Calculated properties

At the MACE-MPA-0 (machine-learned potential) level, Fe2Ir4GaAl (P4/mmm, #123) shows an elastic stiffness c44 of 114.6 GPa, a Poisson's ratio νH in the Hill approximation of 0.394, an aggregate compressional wave velocity VP of 4.666 km s⁻¹, a polycrystalline shear wave velocity of 1.948 km s⁻¹ and a Debye temperature (elastic) of 272.4 K. At the PBE0 level, TiZr2S5Se (Cm, #8) ((001) in-plane biaxial strain of -2.25%) shows a calculated minimum direct energy gap of 1.945 eV and a median optical transition energy E_med of 5.090 eV. According to BEEF-vdW, Hf3SiO (Cmcm, #63) has an average DOS within approximately ±0.2 eV of the Fermi level of 0.290 states/eV per atom. At the r²SCAN level, Ti5WCo4 (P4/mmm, #123) (at a pressure of 2.5 GPa) shows a volume strain εV of -1.260 %. At the PET-OMat-S (machine-learned potential) level, Y2PdMn3Ga4 (P-4m2, #115) shows a polycrystalline shear modulus in the Voigt-Reuss-Hill approximation of 25.13 GPa, a VRH-averaged elastic modulus E of 65.82 GPa, an elastic stiffness c11 of 75.92 GPa, an elastic stiffness c12 of 54.28 GPa, an elastic stiffness c13 of 45.62 GPa and an elastic stiffness c33 of 76.71 GPa. According to r²SCAN+rVV10, SrMnIn3 (Pm-3m) (+2% uniaxial strain along [001], other dimensions held) has a magnetic moment per atom of 0.00 μ_B/atom. According to r²SCAN, CaLaPt2Ni6B2 (P6/mmm, #191) ((0001) in-plane biaxial strain of -1%) has a 589 nm reflectivity of 55.07 %, an index of refraction at 589 nm of 3.147, a k at 589 nm of 3.289, an index of refraction at 193 nm of 1.360 and a k at 193 nm of 1.824. According to M06-HF, Mg2Pb3Se3S2 (Imm2, #44) (uniaxial [100] strain of +1.5%) has a calculated band-gap energy of 5.83 eV. According to GGA-PBEsol, Sc3RhIr2Ge3 (Amm2, #38) (with the lattice vectors of Sc3RhCo2Ge3) has an average DOS within approximately ±0.2 eV of the Fermi level of 0.324 states/eV per atom. At the optB88-vdW level, MoPtTi (Cmmm, #65) (remark: doubtful: it includes the strain energy of another functional's geometry) shows an E_f of -0.45 eV atom⁻¹. According to GGA-PBEsol, HfO2 (P42/nmc) has a CBM effective mass of 0.84 m0. According to HSE, Pd2In (C2/m, #12) (remark: without LO-TO splitting) has a highest Γ-point phonon frequency of 194 cm-1. At the GGA-PBEsol level, MnWB (P4/mbm, #127) (remark: doubtful) shows a highest spin moment of any atom of 0.884 μB. At the PET-OMat-S (machine-learned potential) level, Ta4Os (I4/m, #87) shows a volume per atom of 17.3 Å3/atom. According to HSE, Mg2V3O8 (C2/m, #12) has a cell parameter a of 10.56 Å, a lattice parameter b of 5.706 Å, a c-axis lattice parameter of 4.772 Å, a ρ_calc of 4.112 g/cm³, a mean nearest-neighbour (NN) spacing of 1.864 Å and a lattice angle β of the conventional cell of 112.3 degrees. According to GGA-PBEsol, Ti4Mo3 (Cm) (at 10 GPa) has a volume per atom of 14.9 Å3/atom. According to SG4, BeCd3Se2Te2 (Pmm2) has a volume per atom of 27.8 Å3/atom. At the HSE level, Pb3Hg3S4Te2 (P3m1) shows a calculated minimum direct energy gap of 0.156 eV. According to GGA-PBEsol, Ti2Nb3CrN6 (P3m1) has an average DOS within approximately ±0.4 eV of the Fermi level of 0.445 states/eV per atom, a spin polarisation near the Fermi level of 2.62 % and a highest spin moment of any atom of 1.964 μB. According to HSE06+D3, C6H14Te5 (C2, #5) (at a pressure of 3 GPa) (remark: doubtful) has a CBM effective mass of 1.02 m0. At the GGA-PBEsol level, Mg2Co2Ga3 (C2/m, #12) ((001) in-plane biaxial strain of -2%) shows a volume per atom of 14.9 Å3/atom. According to BEEF-vdW, Ti5Al11 (P4mm, #99) has a volume per atom of 15.8 Å3/atom. At the GGA-PBEsol level, Zn2LaBiO6 (R-3, #148) ([11-20]–[1-100] shear strain: +1.8%) (remark: doubtful) shows a mh* (harmonic average over directions) of 1.490 m0. According to SevenNet-l3i5 (machine-learned potential), La2Y4Li5Cu (I4/mmm, #139) has a bulk modulus B0 of 33 GPa. At the sX-LDA level, HRhS2 (Pmn2_1, #31) shows a calculated minimum direct energy gap of 1.554 eV. At the SevenNet-l3i5 (machine-learned potential) level, Pd2AuTe6 (P-31c, #163) shows a bulk modulus B0 of 48 GPa. At the HSE level, NaTaF6 (sodium hexafluorotantalate) (P4_2/mcm, #132) ([001]–[110] shear strain: +6.75%) shows a calculated minimum direct energy gap of 8.461 eV, a mh* (harmonic average over directions) of 5.008 m0, a strain energy Es of 0.006 meV per atom and a shearing stress (τ) of 0.116 GPa. At the GGA-PBEsol level, Zr2Ta2NbNi (C2/m) (remark: doubtful: the average over energy may be far from the value at the Fermi level itself, and can even change the other way) shows an average DOS within approximately ±0.2 eV of the Fermi level of 0.974 states/eV per atom. According to PBEsol+SOC, CoReS4 (Cmmm) has an average DOS within approximately ±0.2 eV of the Fermi level of 0.898 states/eV per atom. At the HSE12s level, TiRh3 (Pm-3m) (+3.6% biaxial strain in the (110) plane) (remark: doubtful: the k-mesh, or the interpolation on it, may be too coarse) shows an average DOS within approximately ±0.2 eV of the Fermi level of 0.595 states/eV per atom. At the r²SCAN level, CrPt3As2 (Ibam) (remark: not the ground state) shows an average DOS within approximately ±0.4 eV of the Fermi level of 0.537 states/eV per atom, a spin polarisation near the Fermi level of 0.88 % and a highest spin moment of any atom of 2.845 μB. According to r²SCAN, CuGeSiP3 (Cm, #8) has a volume per atom of 18.5 Å3/atom.